Simulation summary

With r²SCAN+rVV10, we obtain for C2HCsN8 (Pc, No. 7) a density of states effective mass for electrons of 6.7 m₀, an effective density of states at the conduction band edge at 300 K of 4.3e+20 cm⁻³, an energy separation to the next conduction band of 0.00 eV, a hole effective mass mp* of 12 m₀, a hole density-of-states effective mass of 13 m₀ and an effective density of states in the valence band at 300 K of 1.1e+21 cm⁻³.

With DFT (r2SCAN), we obtain for Cr1 S6 Ti2 Tl2 (P-1, No. 2) a density of states effective mass for electrons of 1.9 m₀, an effective density of states at the conduction band edge at 300 K of 6.4e+19 cm⁻³, an energy of the next same-spin conduction band above the lowest conduction band of 0.12 eV, a hole effective mass mp* of 1.8 m₀, a hole density-of-states effective mass of 5.4 m₀ and an effective density of states in the valence band at 300 K of 3.2e+20 cm⁻³.

Calculations on O8 Sr1 Ti1 V2 (C2/c, No. 15) with DFT (r2SCAN) yield a density of states effective mass for electrons of 1.7 m₀, an effective density of states at the conduction band edge at 300 K of 5.6e+19 cm⁻³, an energy separation to the next conduction band of 0.33 eV, a hole effective mass mp* of 3.6 m₀, a hole density-of-states effective mass of 6.0 m₀ and an effective density of states in the valence band at 300 K of 3.7e+20 cm⁻³.

Calculations on Cs1 In1 O2 (I-42d, No. 122) with DFT (r2SCAN) yield a density of states effective mass for electrons of 0.36 m₀, an effective density of states at the conduction band edge at 300 K of 5.5e+18 cm⁻³, an energy separation to the next conduction band of 3.06 eV, a hole effective mass mp* of 4.1 m₀, a hole density-of-states effective mass of 4.7 m₀ and an effective density of states in the valence band at 300 K of 2.6e+20 cm⁻³.

Calculations on Tl2VI2Br4 (Immm) with r²SCAN+U+rVV10 yield a density of states effective mass for electrons of 8.7 m₀, an effective density of states at the conduction band edge at 300 K of 6.4e+20 cm⁻³, an energy of the next same-spin conduction band above the lowest conduction band of 0.00 eV, a hole effective mass mp* of 1.0 m₀, a hole density-of-states effective mass of 1.6 m₀ and an effective density of states in the valence band at 300 K of 5.2e+19 cm⁻³.

Calculations on Gd2 O5 Ti1 (P2_1/c, No. 14) with DFT (r2SCAN) yield a density of states effective mass for electrons of 2.6 m₀, an effective density of states at the conduction band edge at 300 K of 1.1e+20 cm⁻³, an energy of the next same-spin conduction band above the lowest conduction band of 0.01 eV, a hole effective mass mp* of 6.4 m₀, a hole density-of-states effective mass of 8.8 m₀ and an effective density of states in the valence band at 300 K of 6.5e+20 cm⁻³.

Calculations on Mg2 Mo1 O7 Se1 (P2_1, No. 4) with DFT (r2SCAN) yield a density of states effective mass for electrons of 19 m₀, an effective density of states at the conduction band edge at 300 K of 2e+21 cm⁻³, an energy separation to the next conduction band of 0.00 eV, a hole effective mass mp* of 2.6 m₀, a hole density-of-states effective mass of 2.6 m₀ and an effective density of states in the valence band at 300 K of 1.1e+20 cm⁻³.

Calculations on Li1 P1 S2 Se1 (C2/m, No. 12) with DFT (r2SCAN) yield a density of states effective mass for electrons of 1.9 m₀, an effective density of states at the conduction band edge at 300 K of 6.6e+19 cm⁻³, an energy separation to the next conduction band of 1.01 eV, a hole effective mass mp* of 1.1 m₀, a hole density-of-states effective mass of 1.5 m₀ and an effective density of states in the valence band at 300 K of 4.8e+19 cm⁻³.

With DFT (r2SCAN), we obtain for Ge4 In2 Ir4 Sr1 (I-42m, No. 121) a density of states effective mass for electrons of 3.0 m₀, an effective density of states at the conduction band edge at 300 K of 1.3e+20 cm⁻³, an energy separation to the next conduction band of 0.00 eV, a hole effective mass mp* of 0.32 m₀, a hole density-of-states effective mass of 0.52 m₀ and an effective density of states in the valence band at 300 K of 9.4e+18 cm⁻³.

Calculations on As1 Fr1 O6 Te1 (P312, No. 149) with DFT (r2SCAN) yield a density of states effective mass for electrons of 0.49 m₀, an effective density of states at the conduction band edge at 300 K of 8.5e+18 cm⁻³, an energy separation to the next conduction band of 2.23 eV, a hole effective mass mp* of 2.8 m₀, a hole density-of-states effective mass of 3.8 m₀ and an effective density of states in the valence band at 300 K of 1.9e+20 cm⁻³.

Calculations on Br3 Er2 H2 I1 (P3m1, No. 156) with r²SCAN+rVV10 yield a density of states effective mass for electrons of 3.9 m₀, an effective density of states at the conduction band edge at 300 K of 2e+20 cm⁻³, an energy separation to the next conduction band of 0.18 eV, a hole effective mass mp* of 1.8 m₀, a hole density-of-states effective mass of 3.8 m₀ and an effective density of states in the valence band at 300 K of 1.8e+20 cm⁻³.

With DFT (r2SCAN), we obtain for Cu1 La2 S5 Ti1 (Cmc2_1, No. 36) a density of states effective mass for electrons of 2.1 m₀, an effective density of states at the conduction band edge at 300 K of 7.7e+19 cm⁻³, an energy of the next same-spin conduction band above the lowest conduction band of 0.02 eV, a hole effective mass mp* of 3.9 m₀, a hole density-of-states effective mass of 8.9 m₀ and an effective density of states in the valence band at 300 K of 6.7e+20 cm⁻³.

Calculations on As2 Ba1 P1 (C2/m, No. 12) with r²SCAN+rVV10 yield a density of states effective mass for electrons of 0.77 m₀, an effective density of states at the conduction band edge at 300 K of 1.7e+19 cm⁻³, an energy separation to the next conduction band of 0.57 eV, a hole effective mass mp* of 0.58 m₀, a hole density-of-states effective mass of 1.1 m₀ and an effective density of states in the valence band at 300 K of 3e+19 cm⁻³.

With r²SCAN+rVV10, we obtain for K2 Mg1 S6 Zr2 (C2/m, No. 12) a density of states effective mass for electrons of 2.0 m₀, an effective density of states at the conduction band edge at 300 K of 7e+19 cm⁻³, an energy separation to the next conduction band of 0.21 eV, a hole effective mass mp* of 0.81 m₀, a hole density-of-states effective mass of 2.0 m₀ and an effective density of states in the valence band at 300 K of 7.3e+19 cm⁻³.

Calculations on Ca2PoF2 (I4/mmm) with DFT (r2SCAN) yield a density of states effective mass for electrons of 2.5 m₀, an effective density of states at the conduction band edge at 300 K of 9.8e+19 cm⁻³, an energy separation to the next conduction band of 1.56 eV, a hole effective mass mp* of 0.44 m₀, a hole density-of-states effective mass of 3.7 m₀ and an effective density of states in the valence band at 300 K of 1.8e+20 cm⁻³.

Calculations on Cr1 Mn2 O5 (P2/c, No. 13) with r²SCAN+U yield a density of states effective mass for electrons of 2.2 m₀, an effective density of states at the conduction band edge at 300 K of 8.1e+19 cm⁻³, an energy of the next same-spin conduction band above the lowest conduction band of 0.02 eV, an absolute energy difference between the majority- and minority-spin conduction band edges of 1.37 eV, a hole effective mass mp* of 4.3 m₀ and a hole density-of-states effective mass of 3.3 m₀.

With r²SCAN+rVV10, we obtain for Ag1 Ca1 Te3 Y1 (C2/m, No. 12) a density of states effective mass for electrons of 0.42 m₀, an effective density of states at the conduction band edge at 300 K of 6.8e+18 cm⁻³, an energy separation to the next conduction band of 0.53 eV, a hole effective mass mp* of 0.37 m₀, a hole density-of-states effective mass of 0.59 m₀ and an effective density of states in the valence band at 300 K of 1.1e+19 cm⁻³.

With r²SCAN+rVV10, we obtain for Rb2AcUS4 (P2/m) a density of states effective mass for electrons of 0.42 m₀, an effective density of states at the conduction band edge at 300 K of 6.9e+18 cm⁻³, an energy of the next same-spin conduction band above the lowest conduction band of 0.05 eV, an absolute energy difference between the majority- and minority-spin conduction band edges of 0.25 eV, a hole effective mass mp* of 2.2 m₀ and a hole density-of-states effective mass of 3.5 m₀.

With r²SCAN+rVV10, we obtain for C14H14O2Se (P-1, No. 2) a density of states effective mass for electrons of 3.4 m₀, an effective density of states at the conduction band edge at 300 K of 1.6e+20 cm⁻³, an energy separation to the next conduction band of 0.11 eV, a hole effective mass mp* of 24 m₀, a hole density-of-states effective mass of 12 m₀ and an effective density of states in the valence band at 300 K of 1e+21 cm⁻³.

With DFT (r2SCAN), we obtain for pyrite-type NiS2 (Pa-3) a density of states effective mass for electrons of 2.0 m₀, an effective density of states at the conduction band edge at 300 K of 7.2e+19 cm⁻³, an energy of the next same-spin conduction band above the lowest conduction band of 0.20 eV, a hole effective mass mp* of 0.87 m₀, a hole density-of-states effective mass of 1.7 m₀ and an effective density of states in the valence band at 300 K of 5.5e+19 cm⁻³.

With r²SCAN+rVV10, we obtain for C15H10N4O2 (P-1, No. 2) a density of states effective mass for electrons of 11 m₀, an effective density of states at the conduction band edge at 300 K of 9e+20 cm⁻³, an energy separation to the next conduction band of 0.05 eV, a hole effective mass mp* of 14 m₀, a hole density-of-states effective mass of 10 m₀ and an effective density of states in the valence band at 300 K of 8e+20 cm⁻³.

Calculations on Mg1 Ni1 O3 (R-3, No. 148) with r²SCAN+U yield a density of states effective mass for electrons of 18 m₀, an effective density of states at the conduction band edge at 300 K of 2e+21 cm⁻³, an energy separation to the next conduction band of 0.02 eV, a hole effective mass mp* of 4.9 m₀, a hole density-of-states effective mass of 15 m₀ and an effective density of states in the valence band at 300 K of 1.4e+21 cm⁻³.

Calculations on Cu2 Fe3 O24 P6 Sb1 (P1, No. 1) with r²SCAN+U yield a density of states effective mass for electrons of 7.3 m₀, an effective density of states at the conduction band edge at 300 K of 4.9e+20 cm⁻³, an energy of the next same-spin conduction band above the lowest conduction band of 1.80 eV, an absolute energy difference between the majority- and minority-spin conduction band edges of 0.53 eV, a hole effective mass mp* of 12 m₀ and a hole density-of-states effective mass of 5.6 m₀.

With DFT (r2SCAN), we obtain for Gd6MoO12 (R-3) a density of states effective mass for electrons of 13 m₀, an effective density of states at the conduction band edge at 300 K of 1.2e+21 cm⁻³, an energy of the next same-spin conduction band above the lowest conduction band of 0.04 eV, a hole effective mass mp* of 5.7 m₀, a hole density-of-states effective mass of 15 m₀ and an effective density of states in the valence band at 300 K of 1.5e+21 cm⁻³.